DFT results

We ran LDA+U on UNI [P4/nmm, tetragonal] and found that its highest spin moment of any atom is 1.776 μB.

We ran r2SCAN on EuIn2Ir4Ge4 [I-42m] and found that its highest spin moment of any atom is 6.838 μB.

When a (010)-oriented AgNi$_{2}$GaF$_{8}$ surface [Cmmm, orthorhombic] (10.1 Å film) is calculated with r2SCAN, the highest spin moment of any atom is 1.759 μB.

When Gd$_{2}$ZnO$_{4}$ [C2/m, monoclinic] is calculated with r2SCAN, the highest spin moment of any atom is 6.912 μB.